PtNiSi$_{2}$ (Pmc2$_{1}$), on the lattice of CoNiSi2 by r2SCAN => mean distance to the nearest neighbour 2.237 Å, mean distance from the Pt site to its 6 nearest neighbours 2.422 Å
rock-salt SrO, -2.4% uniaxial strain along [111], other dimensions held by r2SCAN => mean distance to the nearest neighbour 2.559 Å, shortest distance from O to its first shell of neighbours 2.559 Å, longest distance from O to its first shell of neighbours 2.559 Å
AlBP$_{2}$ (Pmn2$_{1}$), +2.25% uniaxial strain along [100], other dimensions held by r2SCAN => mean distance to the nearest neighbour 2.082 Å, shortest distance from B to its first shell of neighbours 1.979 Å, longest distance from B to its first shell of neighbours 2.116 Å
Be2Zn3Se4Te (R3m), -3% biaxial strain in the (11-20) plane, other dimensions held by HSE06 => mean distance to the nearest neighbour 2.325 Å, shortest distance from Be to its first shell of neighbours 2.169 Å, longest distance from Be to its first shell of neighbours 2.388 Å
Ti$_{2}$SnN (R-3m), on the lattice of Ti2GeN by r2SCAN => mean distance to the nearest neighbour 2.236 Å, mean distance from the Sn site to its 12 nearest neighbours 2.920 Å
Pt$_{2}$Ge (P6$_{3}$/mmc), on the lattice of Ni2Ge by r2SCAN => mean distance to the nearest neighbour 2.370 Å, mean distance from the Pt site to its first shell of neighbours 2.564 Å
MgSc2SiN4 (I-42m), on the lattice of MgGa2SiN4 by r2SCAN => mean distance to the nearest neighbour 1.822 Å, mean distance from the Sc site to its 4 nearest neighbours 1.999 Å
Al$_{4}$NP$_{3}$ (Amm2), on the lattice of Ga4NP3 by r2SCAN => mean distance to the nearest neighbour 2.155 Å, mean distance from the Al site to its first shell of neighbours 2.223 Å
CdTl$_{2}$SiSe$_{4}$ (I-42m), on the lattice of MgTl2SiSe4 by HSE06 => mean distance to the nearest neighbour 2.586 Å, mean distance from the Cd site to its 4 nearest neighbours 2.663 Å
Al$_{3}$PAs$_{2}$ (P3m1), +2.4% biaxial strain in the (0001) plane, other dimensions held by r2SCAN => mean distance to the nearest neighbour 2.443 Å, shortest distance from As to its first shell of neighbours 2.475 Å, longest distance from As to its first shell of neighbours 2.484 Å
BaPdSnSi$_{2}$ (I4mm), +3% shear strain between [001] and [110] by r2SCAN => mean distance to the nearest neighbour 2.723 Å, shortest distance from Sn to its first shell of neighbours 2.764 Å, longest distance from Sn to its first shell of neighbours 2.814 Å
YO2 (C2/m), on the lattice of LuO2 by r2SCAN => mean distance to the nearest neighbour 1.957 Å, mean distance from the Y site to its 7 nearest neighbours 2.278 Å
La2CuAu (R-3m), on the lattice of La2PtAu by r2SCAN => mean distance to the nearest neighbour 3.042 Å, mean distance from the Cu site to its 6 nearest neighbours 3.023 Å
Sr$_{4}$MgSe$_{5}$ (R-3m), on the lattice of Ca4MgSe5 by r2SCAN => mean distance to the nearest neighbour 2.902 Å, mean distance from the Sr site to its 6 nearest neighbours 2.971 Å
Y$_{2}$AuGe (Amm2), on the lattice of Y2PdGe by r2SCAN => mean distance to the nearest neighbour 2.897 Å, mean distance from the Au site to its 9 nearest neighbours 2.974 Å
CsRbZn2Sb2 (P-3m1), on the lattice of CsRbZn2As2 by r2SCAN => mean distance to the nearest neighbour 2.881 Å, mean distance from the Sb site to its 3 nearest neighbours 2.449 Å